Calculated properties

Task: estimate the DFT-r2SCAN result for AlGaSc₄N₂ (#187).
Answer: ε2^inter(3 eV) 7.8 and ε2^inter(5 eV) 7.7

Q: What does DFT-r2SCAN give for AuRhSc (#194)?
A: The ε2^inter(0.5 eV) is 56, the ε2^inter(0.75 eV) is 25, the ε2^inter(1 eV) is 11, the ε2^inter(1.25 eV) is 18, the ε2^inter(1.5 eV) is 21 and the ε2^inter(2 eV) is 28.

Q: What does DFT-r2SCAN give for Au₂Ca₃ (#148)?
A: The ε2^inter(3 eV) is 2.1 and the ε2^inter(5 eV) is 4.7.

Q: What does DFT-r2SCAN give for Sc2MnSi (Amm2)?
A: The ε2^inter(3 eV) is 11 and the ε2^inter(5 eV) is 6.6.

Task: estimate the DFT-r2SCAN result for Na3Li4Sn2 (P-3m1).
Answer: ε2^inter(0.5 eV) 18, ε2^inter(0.75 eV) 5.4, ε2^inter(1 eV) 2.8, ε2^inter(1.25 eV) 10, ε2^inter(1.5 eV) 27 and ε2^inter(2 eV) 8.1

Q: What does DFT-r2SCAN give for MgVCo2 (P4/mmm)?
A: The ε2^inter(0.5 eV) is 21, the ε2^inter(0.75 eV) is 26, the ε2^inter(1 eV) is 25, the ε2^inter(1.25 eV) is 23, the ε2^inter(1.5 eV) is 29 and the ε2^inter(2 eV) is 33.

Task: estimate the DFT-r2SCAN result for LaCoNiP2 (I-4m2).
Answer: ε2^inter(0.5 eV) 55, ε2^inter(0.75 eV) 39, ε2^inter(1 eV) 25, ε2^inter(1.25 eV) 20, ε2^inter(1.5 eV) 17 and ε2^inter(2 eV) 14

Task: estimate the DFT-r2SCAN result for CuMnHf₂ (#123).
Answer: ε2^inter(0.5 eV) 86, ε2^inter(0.75 eV) 51, ε2^inter(1 eV) 29, ε2^inter(1.25 eV) 18, ε2^inter(1.5 eV) 16 and ε2^inter(2 eV) 14

Q: What does DFT-r2SCAN give for NiRhPt (I4mm)?
A: The ε2^inter(0.5 eV) is 135, the ε2^inter(0.75 eV) is 84, the ε2^inter(1 eV) is 53, the ε2^inter(1.25 eV) is 44, the ε2^inter(1.5 eV) is 36 and the ε2^inter(2 eV) is 27.

Q: What does DFT-r2SCAN give for Sn₃Ga₃In (#176)?
A: The ε2^inter(0.5 eV) is 349, the ε2^inter(0.75 eV) is 160, the ε2^inter(1 eV) is 89, the ε2^inter(1.25 eV) is 56, the ε2^inter(1.5 eV) is 40 and the ε2^inter(2 eV) is 19.

Task: estimate the DFT-r2SCAN result for Al₁₂Au₇Ca₂ (#147).
Answer: ε2^inter(3 eV) 16 and ε2^inter(5 eV) 4.6

Task: estimate the DFT-r2SCAN result for Sn₆PdRh (#12).
Answer: ε2^inter(0.5 eV) 95, ε2^inter(0.75 eV) 80, ε2^inter(1 eV) 73, ε2^inter(1.25 eV) 51, ε2^inter(1.5 eV) 32 and ε2^inter(2 eV) 25

Q: What does DFT-r2SCAN give for SnV₆Si (#200)?
A: The ε2^inter(3 eV) is 20 and the ε2^inter(5 eV) is 8.5.

Q: What does DFT-r2SCAN give for Zn₅Ir₂Sr₅ (#12)?
A: The ε2^inter(0.5 eV) is 68, the ε2^inter(0.75 eV) is 40, the ε2^inter(1 eV) is 31, the ε2^inter(1.25 eV) is 19, the ε2^inter(1.5 eV) is 16 and the ε2^inter(2 eV) is 12.

Q: What does DFT-r2SCAN give for Pt6Cu5Ga (Immm)?
A: The ε2^inter(0.5 eV) is 46, the ε2^inter(0.75 eV) is 35, the ε2^inter(1 eV) is 28, the ε2^inter(1.25 eV) is 24, the ε2^inter(1.5 eV) is 19 and the ε2^inter(2 eV) is 15.

Q: What does DFT-r2SCAN give for Pd₂IrZr₃ (#65)?
A: The ε2^inter(0.5 eV) is 87, the ε2^inter(0.75 eV) is 64, the ε2^inter(1 eV) is 46, the ε2^inter(1.25 eV) is 34, the ε2^inter(1.5 eV) is 22 and the ε2^inter(2 eV) is 12.

Task: estimate the DFT-r2SCAN result for Ca5Rh2Ag (I4/mcm).
Answer: ε2^inter(3 eV) 7.7 and ε2^inter(5 eV) 2.4

Task: estimate the DFT-r2SCAN result for Y3Ir2Au (P4/mmm).
Answer: ε2^inter(3 eV) 9.1 and ε2^inter(5 eV) 10

Q: What does DFT-r2SCAN give for Al₂RhHf (#63)?
A: The ε2^inter(0.5 eV) is 35, the ε2^inter(0.75 eV) is 29, the ε2^inter(1 eV) is 34, the ε2^inter(1.25 eV) is 33, the ε2^inter(1.5 eV) is 26 and the ε2^inter(2 eV) is 19.

Q: What does DFT-r2SCAN give for In₃Cu₄Ca₂ (#64)?
A: The ε2^inter(0.5 eV) is 98, the ε2^inter(0.75 eV) is 55, the ε2^inter(1 eV) is 41, the ε2^inter(1.25 eV) is 29, the ε2^inter(1.5 eV) is 23 and the ε2^inter(2 eV) is 12.

Task: estimate the DFT-r2SCAN result for FeMnTi (#74).
Answer: ε2^inter(3 eV) 14 and ε2^inter(5 eV) 8.5

Q: What does DFT-r2SCAN give for Hg₂La (#191)?
A: The ε2^inter(3 eV) is 12 and the ε2^inter(5 eV) is 7.7.

Task: estimate the DFT-r2SCAN result for Sn₂Rh₃ (#164).
Answer: ε2^inter(3 eV) 11 and ε2^inter(5 eV) 6.9

Q: What does DFT-r2SCAN give for rock-salt YAs (Fm-3m)?
A: The ε2^inter(3 eV) is 9.5 and the ε2^inter(5 eV) is 9.4.

Q: What does DFT-r2SCAN give for SnAuPd₆ (#123)?
A: The ε2^inter(3 eV) is 11 and the ε2^inter(5 eV) is 5.9.

Task: estimate the DFT-r2SCAN result for CuNa₃As₃ (#12).
Answer: ε2^inter(0.5 eV) 15, ε2^inter(0.75 eV) 9.4, ε2^inter(1 eV) 4.3, ε2^inter(1.25 eV) 2.7, ε2^inter(1.5 eV) 3.8 and ε2^inter(2 eV) 8.9

Task: estimate the DFT-r2SCAN result for HfRu2Al10 (Cmcm).
Answer: ε2^inter(3 eV) 20 and ε2^inter(5 eV) 14

Task: estimate the DFT-r2SCAN result for Al₄CoMg (#51).
Answer: ε2^inter(0.5 eV) 33, ε2^inter(0.75 eV) 40, ε2^inter(1 eV) 34, ε2^inter(1.25 eV) 30, ε2^inter(1.5 eV) 28 and ε2^inter(2 eV) 33

Task: estimate the DFT-r2SCAN result for Zn₂Rh₄TiHf (#123).
Answer: ε2^inter(0.5 eV) 63, ε2^inter(0.75 eV) 57, ε2^inter(1 eV) 44, ε2^inter(1.25 eV) 36, ε2^inter(1.5 eV) 29 and ε2^inter(2 eV) 17

Task: estimate the DFT-r2SCAN result for Sn₄As₃P (#123).
Answer: ε2^inter(0.5 eV) 3.1, ε2^inter(0.75 eV) 1.2, ε2^inter(1 eV) 1.0, ε2^inter(1.25 eV) 3.4, ε2^inter(1.5 eV) 17 and ε2^inter(2 eV) 52

Task: estimate the DFT-r2SCAN result for PdSrP (#198).
Answer: ε2^inter(3 eV) 9.8 and ε2^inter(5 eV) 4.9

Q: What does DFT-r2SCAN give for Ga₂NiNd (#65)?
A: The ε2^inter(0.5 eV) is 36, the ε2^inter(0.75 eV) is 30, the ε2^inter(1 eV) is 25, the ε2^inter(1.25 eV) is 22, the ε2^inter(1.5 eV) is 19 and the ε2^inter(2 eV) is 12.